First-principles data

DFT-LDA predicts that the (100) surface of V2HfMoO8 (Cmm2) (9.8 Å film) has a magnetic moment of 0.1 μB per atom.

HISS gives the (100) surface of FeIrPt6 (I4/mmm) (5.8 Å film) a magnetic moment of 0.8 μB per atom.

GGA-PBEsol predicts that cubic Mn4Fe7RhSi4 (P-43m) has a magnetic moment of 0.8 μB per atom.

HISS gives monoclinic NaMnSi2O6 (C2/c) a magnetic moment of 0.4 μB per atom.

vdW-DF-C09 gives the cubic Fe(001) surface (Fm-3m) (6.8 Å thick) (remark: doubtful) a magnetic moment of 2.5 μB per atom.

r²SCAN gives triclinic Cs4IrS2O2 (P-1) a magnetic moment of 0.1 μB per atom.

vdW-DF2 predicts that the monoclinic CrP4(001) surface (C2/c) (10.6 Å thick) has a magnetic moment of 0.1 μB per atom.

r2SCAN+rVV10 predicts that the orthorhombic CrZrTaC3(010) surface (Imm2) (4.5 Å thick) has a magnetic moment of 0.5 μB per atom.

GGA-PBEsol predicts that the tetragonal BaFeSi3(100) surface (I4mm) (8.5 Å thick) has a magnetic moment of 0.2 μB per atom.

HSE predicts that the orthorhombic Sc3Ir2Co(010) surface (Cmmm) (20.1 Å thick) has a magnetic moment of 0.1 μB per atom.

r²SCAN gives PbFe2SnO6 (Pmn21) (remark: not the ground state) a magnetic moment of 1.0 μB per atom.

HSE gives the (100) surface of LaVO3 (Pnma) (11.0 Å film) (remark: not the ground state) a magnetic moment of 0.4 μB per atom.

GGA-PBEsol predicts that orthorhombic Fe2Pt3Al (Cmmm) has a magnetic moment of 1.1 μB per atom.

HSE gives the hexagonal MnCoGe(10-10) surface (P-62m) (15.8 Å thick) a magnetic moment of 1.6 μB per atom.

r2SCAN+rVV10 predicts that a sheet of monoclinic MnIrCl6 (C2) (2 ML) has a magnetic moment of 0.5 μB per atom.

r2SCAN+rVV10 gives tetragonal Fe5Ir4 (I4/mmm) (remark: not the ground state) a magnetic moment of 1.7 μB per atom.

PBEsol+SOC predicts that trigonal La2Fe3 (P-3m1) has a magnetic moment of 0.8 μB per atom.

r²SCAN gives the orthorhombic TiMoAl4(110) surface (Imma) (8.2 Å thick) a magnetic moment of 0.1 μB per atom.

GGA-PBEsol predicts that the monoclinic PtNi2(100) surface (C2/m) (15.4 Å thick) has a magnetic moment of 0.6 μB per atom.

GGA-PBEsol predicts that a (0001) film of Ti6Bi2N (around 14 Å in thickness, indices relative to the ordered structure's axes, outermost Bi exchanged for Sc) has a magnetic moment of 0.2 μB per atom.

r²SCAN gives the tetragonal Sc4AgCu(110) surface (P4/mmm) (6.9 Å thick) (remark: doubtful) a magnetic moment of 0.2 μB per atom.

PBEsol+SOC gives tetragonal DyRuAsO (P4/nmm) a magnetic moment of 1.2 μB per atom.

r²SCAN predicts that the tetragonal Fe4Pt(110) surface (I4/m) (9.2 Å thick) has a magnetic moment of 2.5 μB per atom.

r²SCAN predicts that a (110) film of GdCu (roughly 12 Å in thickness, outermost Cu sites occupied by Ag) has a magnetic moment of 3.8 μB per atom.

GGA-PBEsol predicts that the monoclinic RhCo3Ni2Al6(001) surface (C2/m) (6.1 Å thick) has a magnetic moment of 0.0 μB per atom.

HSE12 predicts that orthorhombic Co3Ag (Pmmn) has a magnetic moment of 1.5 μB per atom.

DFT-LDA predicts that a (110) film of MnNi3Ga (about 8 Å thick (on the ordered crystal's own axes), with Au for the outermost Ni) has a magnetic moment of 0.8 μB per atom.

GGA-PBEsol gives the (100) surface of TiMnO4 (I-4m2) (5.6 Å film) a magnetic moment of 0.5 μB per atom.

r²SCAN gives the (0001) surface of Fe6ZrGe4 (R-3m) (6.6 Å film) (remark: not the ground state) a magnetic moment of 1.5 μB per atom.

N12 predicts that the tetragonal Sr2CoTcO6(100) surface (I4/m) (10.9 Å thick) (remark: not the ground state) has a magnetic moment of 0.2 μB per atom.

GGA-PBEsol gives orthorhombic Ti4Cu3Ag3 (Amm2) (remark: not the ground state) a magnetic moment of 0.2 μB per atom.

MS2 predicts that hexagonal Y3MnAl3Si2 (P-62m) has a magnetic moment of 0.2 μB per atom.